DFT results

Crystal; Symmetry; Case; Theory; Computed VBM–CBM gap [eV]
Ga2Al2As3Sb; R3m, no. 160; in the Ga2Al2P3Sb lattice; DFT-HSE06; 1.15